Simulation summary

Crystal  Case  Method  Remark  Result
clean IrAl(110) surface (CsCl-type structure)  simulation cell covering 101 Å² of surface  r2SCAN + Boltzmann transport  this method missed its lab check on pure metals  1 − p, with p the Fuchs specularity parameter (0 for specular reflection) 0.248; (ρ_film − ρ0)·t/2 for a thick film with two identical surfaces, averaged over current directions 10.79 μΩ cm nm; surface-scattering contribution to the resistivity–thickness product per surface, thick-film limit, current along [001] 1.54 μΩ cm nm; surface-scattering contribution to the resistivity–thickness product per surface, thick-film limit, current along [1-10] 19.76 μΩ cm nm; 1 - p, unrelaxed (0 for a specular surface) 0.254; resistivity increase due to surface scattering times film thickness, per surface, for thick films with specularity set to zero 43.45 μΩ cm nm
bcc W(100) after random deposition of 8.1 H atoms/nm² and subsequent annealing  mean value from 2 model surfaces, 161 Å² per periodic surface cell  PBEsol + Boltzmann transport  the same calculation in r2SCAN missed its lab check; the bare face reconstructs in this cell  1 − p, with p the Fuchs specularity parameter (0 for specular reflection) 0.806; resistivity size-effect coefficient per surface, Δρ × t, thick-film limit 13.95 μΩ cm nm
fcc Ir(100) with an ordered (1×1) O monolayer  1×1 lateral periodicity  LAK + Boltzmann transport  the same calculation in r2SCAN missed its lab check; the layer's order was imposed; the layer has no moiré or disorder to scatter from  1 − p, with p the Fuchs specularity parameter (0 for specular reflection) 0.200; resistivity size-effect coefficient per surface, Δρ × t, thick-film limit 1.50 μΩ cm nm
clean RhSi(010) surface (MnP-type structure)  1×1 lateral periodicity  PBEsol + Boltzmann transport  the same calculation in r2SCAN missed its lab check on pure metals  1 − p, with p the Fuchs specularity parameter (0 for specular reflection) 0.713; (ρ_film − ρ0)·t/2 for a thick film with two identical surfaces, averaged over current directions 136.61 μΩ cm nm; surface-scattering contribution to the resistivity–thickness product per surface, thick-film limit, current along [100] 225.55 μΩ cm nm; surface-scattering contribution to the resistivity–thickness product per surface, thick-film limit, current along [001] 47.72 μΩ cm nm; 1 - p, unrelaxed (0 for a specular surface) 0.803; resistivity increase due to surface scattering times film thickness, per surface, for thick films with specularity set to zero 191.62 μΩ cm nm
aluminum-terminated (001) face of theta-phase CuAl2 after adsorption of one oxygen atom per cell  simulation cell covering 144 Å² of surface  r2SCAN + Boltzmann transport  this method missed its lab check on pure metals  1 − p, with p the Fuchs specularity parameter (0 for specular reflection) 0.324; resistivity size-effect coefficient per surface, Δρ × t, thick-film limit 6.44 μΩ cm nm; effective diffuse-scattering area per defect 20.1 Å²; surface-defect resistivity increase times thickness, referred to the clean surface, per 1 nm⁻² of defects 4.01 μΩ cm nm
L12 Al3Zr(111) under a thin melt-quenched SiO2 layer  layer coverage 39 nm⁻², mean over 2 configurations, surface supercell area 116 Å²  PBEsol + Boltzmann transport  the same calculation in r2SCAN missed its lab check on pure metals; a learned potential made the layer; a wider cell would probably scatter more  1 − p, with p the Fuchs specularity parameter (0 for specular reflection) 0.634; resistivity size-effect coefficient per surface, Δρ × t, thick-film limit 10.92 μΩ cm nm
D022 Al3Ti(112) with 8.2 O atoms per nm², deposited at random and annealed  mean value from 2 model surfaces, 110 Å² per periodic surface cell  LAK + Boltzmann transport  the same calculation in r2SCAN missed its lab check on pure metals  1 − p, with p the Fuchs specularity parameter (0 for specular reflection) 0.938; (ρ_film − ρ0)·t/2 for a thick film with two identical surfaces, averaged over current directions 23.69 μΩ cm nm; surface-scattering contribution to the resistivity–thickness product per surface, thick-film limit, current along [11-1] 29.21 μΩ cm nm; surface-scattering contribution to the resistivity–thickness product per surface, thick-film limit, current along [1-10] 18.19 μΩ cm nm
hcp Ru(0001) with one adsorbed S atom per cell  101 Å² surface cell  r2SCAN + Boltzmann transport  this method missed its lab check  1 − p, with p the Fuchs specularity parameter (0 for specular reflection) 0.376; resistivity size-effect coefficient per surface, Δρ × t, thick-film limit 2.69 μΩ cm nm; effective diffuse-scattering area per defect 34.6 Å²; surface-defect resistivity increase times thickness, referred to the clean surface, per 1 nm⁻² of defects 2.47 μΩ cm nm
Al-terminated CsCl-type NiAl(111) under a thin melt-quenched SiO2 layer  layer coverage 40 nm⁻², mean over 2 configurations, surface supercell area 128 Å²  PBEsol + Boltzmann transport  the same calculation in r2SCAN missed its lab check on pure metals; a learned potential made the layer  1 − p, with p the Fuchs specularity parameter (0 for specular reflection) 0.840; resistivity size-effect coefficient per surface, Δρ × t, thick-film limit 13.15 μΩ cm nm
Al2O3/Cu(110) interface with fcc Cu and a thin melt-quenched Al2O3 layer  layer coverage 51 nm⁻², mean over 2 configurations, surface supercell area 108 Å²  LAK + Boltzmann transport  the same calculation in r2SCAN missed its lab check; a learned potential made the layer  1 − p, with p the Fuchs specularity parameter (0 for specular reflection) 0.459; (ρ_film − ρ0)·t/2 for a thick film with two identical surfaces, averaged over current directions 6.05 μΩ cm nm; surface-scattering contribution to the resistivity–thickness product per surface, thick-film limit, current along [1-10] 6.25 μΩ cm nm; surface-scattering contribution to the resistivity–thickness product per surface, thick-film limit, current along [001] 5.86 μΩ cm nm
L12 Al3Li(111) roughened by 0.5 monolayer of its own atoms on random lattice sites  mean of 2 samples, 111 Å² surface cell  r2SCAN + Boltzmann transport  this method missed its lab check on pure metals  1 − p, with p the Fuchs specularity parameter (0 for specular reflection) 0.895; resistivity size-effect coefficient per surface, Δρ × t, thick-film limit 12.96 μΩ cm nm
bcc Mo(100) after random deposition of 8.2 F atoms/nm² and subsequent annealing  mean value from 2 model surfaces, 159 Å² per periodic surface cell  r2SCAN + Boltzmann transport  this method missed its lab check; the bare face reconstructs in this cell  1 − p, with p the Fuchs specularity parameter (0 for specular reflection) 0.760; resistivity size-effect coefficient per surface, Δρ × t, thick-film limit 9.72 μΩ cm nm
Si-terminated C54 TiSi2(010) with 8.0 O atoms per nm², deposited at random and annealed  mean of 2 samples, cut with its top layer 0.72 Å above the next (Ti) layer, 163 Å² surface cell, with a the shortest axis and c the longest  r2SCAN + Boltzmann transport  this method missed its lab check on pure metals; the bare face reconstructs in this cell  1 − p, with p the Fuchs specularity parameter (0 for specular reflection) 0.768; (ρ_film − ρ0)·t/2 for a thick film with two identical surfaces, averaged over current directions 14.87 μΩ cm nm; surface-scattering contribution to the resistivity–thickness product per surface, thick-film limit, current along [100] 14.21 μΩ cm nm; surface-scattering contribution to the resistivity–thickness product per surface, thick-film limit, current along [001] 15.54 μΩ cm nm
CsCl-type RhAl(110) carrying a lone S adsorbate in every surface cell  simulation cell covering 100 Å² of surface  PBEsol + Boltzmann transport  the same calculation in r2SCAN missed its lab check on pure metals; a wider cell would probably scatter more  1 − p, with p the Fuchs specularity parameter (0 for specular reflection) 0.311; (ρ_film − ρ0)·t/2 for a thick film with two identical surfaces, averaged over current directions 8.61 μΩ cm nm; surface-scattering contribution to the resistivity–thickness product per surface, thick-film limit, current along [001] 9.67 μΩ cm nm; surface-scattering contribution to the resistivity–thickness product per surface, thick-film limit, current along [1-10] 7.52 μΩ cm nm; effective diffuse-scattering area per defect 21.0 Å²; surface-defect resistivity increase times thickness, referred to the clean surface, per 1 nm⁻² of defects 5.81 μΩ cm nm
Al2O3/RuSi(110) interface with a thin melt-quenched Al2O3 layer on CsCl-type RuSi  layer coverage 52 nm⁻², mean over 2 configurations, surface supercell area 96 Å²  PBEsol + Boltzmann transport  the same calculation in r2SCAN missed its lab check on pure metals; a learned potential made the layer; a wider cell would probably scatter more  1 − p, with p the Fuchs specularity parameter (0 for specular reflection) 0.475; (ρ_film − ρ0)·t/2 for a thick film with two identical surfaces, averaged over current directions 14.74 μΩ cm nm; surface-scattering contribution to the resistivity–thickness product per surface, thick-film limit, current along [001] 12.99 μΩ cm nm; surface-scattering contribution to the resistivity–thickness product per surface, thick-film limit, current along [1-10] 16.49 μΩ cm nm
L10 TiAl(111) with 8.1 O atoms per nm², deposited at random and annealed  mean value from 2 model surfaces, 111 Å² per periodic surface cell  r2SCAN + Boltzmann transport  this method missed its lab check on pure metals  1 − p, with p the Fuchs specularity parameter (0 for specular reflection) 0.837; (ρ_film − ρ0)·t/2 for a thick film with two identical surfaces, averaged over current directions 15.27 μΩ cm nm; surface-scattering contribution to the resistivity–thickness product per surface, thick-film limit, current along [1-10] 11.35 μΩ cm nm; surface-scattering contribution to the resistivity–thickness product per surface, thick-film limit, current along [11-2] 19.19 μΩ cm nm
Al-terminated CsCl-type NiAl(100) with 7.6 O atoms per nm², deposited at random and annealed  mean of 2 samples, 131 Å² surface cell  r2SCAN + Boltzmann transport  this method missed its lab check on pure metals  1 − p, with p the Fuchs specularity parameter (0 for specular reflection) 0.769; resistivity size-effect coefficient per surface, Δρ × t, thick-film limit 8.75 μΩ cm nm
CuAl (C2/m) (001) plane, Cu-terminated, no roughness or adsorbates  cut with its top layer 1.33 Å above the next (Al/Cu) layer, primitive surface cell, cell with β = 125°  LAK + Boltzmann transport  the same calculation in r2SCAN missed its lab check on pure metals  1 − p, with p the Fuchs specularity parameter (0 for specular reflection) 0.445; (ρ_film − ρ0)·t/2 for a thick film with two identical surfaces, averaged over current directions 10.45 μΩ cm nm; surface-scattering contribution to the resistivity–thickness product per surface, thick-film limit, current along [010] 5.04 μΩ cm nm; surface-scattering contribution to the resistivity–thickness product per surface, thick-film limit, current along [100] 15.90 μΩ cm nm; 1 - p, unrelaxed (0 for a specular surface) 0.438; resistivity increase due to surface scattering times film thickness, per surface, for thick films with specularity set to zero 23.50 μΩ cm nm
Al-terminated θ-CuAl2(110) under a thin melt-quenched Ru layer  layer of 30 atoms per nm², mean of 2 samples, cut with its top layer 1.35 Å above the next (Al) layer, termination variant 1, 163 Å² surface cell  LAK + Boltzmann transport  the same calculation in r2SCAN missed its lab check on pure metals; a learned potential made the layer; so thin a layer can crystallize, which makes the result depend on the cell  1 − p, with p the Fuchs specularity parameter (0 for specular reflection) 0.891; (ρ_film − ρ0)·t/2 for a thick film with two identical surfaces, averaged over current directions 11.98 μΩ cm nm; surface-scattering contribution to the resistivity–thickness product per surface, thick-film limit, current along [001] 11.34 μΩ cm nm; surface-scattering contribution to the resistivity–thickness product per surface, thick-film limit, current along [1-10] 12.61 μΩ cm nm
CsCl-type RuSi(110) with 15.6 O atoms/nm², randomly deposited and annealed  mean value from 2 model surfaces, 96 Å² per periodic surface cell  LAK + Boltzmann transport  the same calculation in r2SCAN missed its lab check on pure metals; a wider cell would probably scatter more  1 − p, with p the Fuchs specularity parameter (0 for specular reflection) 0.647; (ρ_film − ρ0)·t/2 for a thick film with two identical surfaces, averaged over current directions 20.90 μΩ cm nm; surface-scattering contribution to the resistivity–thickness product per surface, thick-film limit, current along [001] 18.72 μΩ cm nm; surface-scattering contribution to the resistivity–thickness product per surface, thick-film limit, current along [1-10] 23.12 μΩ cm nm
thin melt-quenched RuO2 film on hcp Ru(0001)  layer coverage 41 nm⁻², mean over 2 configurations, surface supercell area 101 Å²  LAK + Boltzmann transport  the same calculation in r2SCAN missed its lab check; a learned potential made the layer  1 − p, with p the Fuchs specularity parameter (0 for specular reflection) 0.681; resistivity size-effect coefficient per surface, Δρ × t, thick-film limit 4.88 μΩ cm nm
AuAl (P21/m) (001) plane, Al-terminated, no roughness or adsorbates  cut with its top layer 1.02 Å above the next (Au) layer, primitive surface cell, cell with β = 92°  PBEsol + Boltzmann transport  the same calculation in r2SCAN missed its lab check on pure metals  1 − p, with p the Fuchs specularity parameter (0 for specular reflection) 0.752; (ρ_film − ρ0)·t/2 for a thick film with two identical surfaces, averaged over current directions 20.55 μΩ cm nm; surface-scattering contribution to the resistivity–thickness product per surface, thick-film limit, current along [010] 15.37 μΩ cm nm; surface-scattering contribution to the resistivity–thickness product per surface, thick-film limit, current along [100] 25.73 μΩ cm nm; 1 - p, unrelaxed (0 for a specular surface) 0.755; resistivity increase due to surface scattering times film thickness, per surface, for thick films with specularity set to zero 27.34 μΩ cm nm
bcc W(110) under a monolayer of hexagonal BN  simulation cell covering 114 Å² of surface  PBEsol + spin-orbit coupling + Boltzmann transport  the same calculation in r2SCAN missed its lab check  1 − p, with p the Fuchs specularity parameter (0 for specular reflection) 0.068; (ρ_film − ρ0)·t/2 for a thick film with two identical surfaces, averaged over current directions 1.06 μΩ cm nm; surface-scattering contribution to the resistivity–thickness product per surface, thick-film limit, current along [001] 0.55 μΩ cm nm; surface-scattering contribution to the resistivity–thickness product per surface, thick-film limit, current along [1-10] 1.59 μΩ cm nm
Al-terminated L12 Al3Sc(100) roughened by 0.5 monolayer of its own atoms on random lattice sites  mean value from 2 model surfaces, 134 Å² per periodic surface cell  PBEsol + Boltzmann transport  the same calculation in r2SCAN missed its lab check on pure metals  1 − p, with p the Fuchs specularity parameter (0 for specular reflection) 0.756; resistivity size-effect coefficient per surface, Δρ × t, thick-film limit 20.12 μΩ cm nm